Computed values

Crystal  Space group  Method  Result  observed
IrTlGe4  I4/mcm  DFT-r2SCAN  theoretical density 8.47 g/cm3; energy relative to competing phases 166 meV/atom; atomisation energy per atom 4.09 eV per atom; Fermi-level density of states 0.22 per eV per atom  -
Ag1 Bi1 Cl4  #88  r²SCAN+rVV10  theoretical density 5.06 g/cm3; atomisation energy per atom 2.84 eV per atom  -
NiTi3N4  Pm-3m  DFT-r2SCAN  theoretical density 5.77 g/cm3; atomisation energy per atom 6.20 eV per atom; Fermi-level density of states 0.23 per eV per atom  -
F3 Ir1 O1  #9  DFT-r2SCAN  theoretical density 7.28 g/cm3; atomisation energy per atom 3.93 eV per atom  -
Ga2 N2 Sr1  #194  DFT-r2SCAN  theoretical density 5.91 g/cm3; energy relative to competing phases 127 meV/atom; atomisation energy per atom 3.99 eV per atom  -
Ge2 K2 O5  #146  DFT-r2SCAN  theoretical density 3.58 g/cm3; energy relative to competing phases 33 meV/atom; atomisation energy per atom 4.52 eV per atom  -
LiYZnAs2  P3m1  r²SCAN+rVV10  theoretical density 5.18 g/cm3; energy relative to competing phases 33 meV/atom; atomisation energy per atom 3.82 eV per atom  -
ordered Sc6Ru2In0.5Ga0.5  #71  DFT-r2SCAN  theoretical density 4.98 g/cm3; atomisation energy per atom 4.84 eV per atom; Fermi-level density of states 0.80 per eV per atom  -
Ni3 Ta1  #51  DFT-r2SCAN  theoretical density 12.35 g/cm3; energy relative to competing phases 7 meV/atom; atomisation energy per atom 5.81 eV per atom; Fermi-level density of states 0.48 per eV per atom  -
Ac6NiI10  P-1  r²SCAN+rVV10  theoretical density 5.83 g/cm3; energy relative to competing phases 40 meV/atom; atomisation energy per atom 3.95 eV per atom  -
As2 Pt1 Rb2  #63  DFT-PBE  theoretical density 5.34 g/cm3; energy relative to competing phases -133 meV/atom; atomisation energy per atom 3.10 eV per atom  -
Cl4 Cr1 Cu1  #1  DFT-r2SCAN  theoretical density 2.91 g/cm3; atomisation energy per atom 3.12 eV per atom  -
GdYGa2Al2  P-6m2  DFT-r2SCAN  theoretical density 5.61 g/cm3; energy relative to competing phases 29 meV/atom; atomisation energy per atom 4.14 eV per atom; Fermi-level density of states 0.39 per eV per atom  -
Ir1 Pd2 Sb1  #225  DFT-r2SCAN  theoretical density 13.52 g/cm3; energy relative to competing phases 437 meV/atom; atomisation energy per atom 4.38 eV per atom; Fermi-level density of states 0.76 per eV per atom  -
Br1 Cr1 Mn1 Se1 Te1  #62  DFT-r2SCAN  theoretical density 5.26 g/cm3; energy relative to competing phases 56 meV/atom; atomisation energy per atom 3.38 eV per atom  -
Co1 Mg4 O5  #87  DFT-r2SCAN  theoretical density 4.22 g/cm3; energy relative to competing phases 26 meV/atom; atomisation energy per atom 5.17 eV per atom  -
Ag1 F1 Sr1 Te1  #129  DFT-r2SCAN  theoretical density 6.24 g/cm3; energy relative to competing phases -20 meV/atom; atomisation energy per atom 4.11 eV per atom  -
Y3Pt6Al5  Immm  DFT-r2SCAN  theoretical density 10.34 g/cm3; energy relative to competing phases 108 meV/atom; atomisation energy per atom 5.73 eV per atom; Fermi-level density of states 0.48 per eV per atom  -
Be1 F4 Rb2  #164  DFT-PBE  theoretical density 3.17 g/cm3; atomisation energy per atom 4.44 eV per atom  -
Br1 La4 Pb2  #122  DFT-PBE  theoretical density 7.48 g/cm3; energy relative to competing phases 98 meV/atom; atomisation energy per atom 4.22 eV per atom; Fermi-level density of states 0.99 per eV per atom  -
Na5Au13  R3m  DFT-r2SCAN  theoretical density 12.02 g/cm3; energy relative to competing phases 34 meV/atom; atomisation energy per atom 3.06 eV per atom; Fermi-level density of states 0.25 per eV per atom  -
Ba4Gd4Th12As19  R3m  r²SCAN+rVV10  theoretical density 7.97 g/cm3; energy relative to competing phases 57 meV/atom; atomisation energy per atom 5.66 eV per atom; Fermi-level density of states 0.34 per eV per atom  -
MoO3  Pm  r²SCAN+rVV10  theoretical density 4.43 g/cm3; energy relative to competing phases 47 meV/atom; atomisation energy per atom 5.68 eV per atom  MoO3 (Pnma): density = 4.7 g/cm³ (298 K); MoO3 (orthorhombic, Pnma): cohesive energy = 2136 kJ/mol, or 5.535 eV per atom (atomization energy at 0 K)
Na2Rh6Tl2Pb3  P3m1  DFT-r2SCAN  theoretical density 11.17 g/cm3; energy relative to competing phases 18 meV/atom; atomisation energy per atom 3.75 eV per atom; Fermi-level density of states 0.52 per eV per atom  -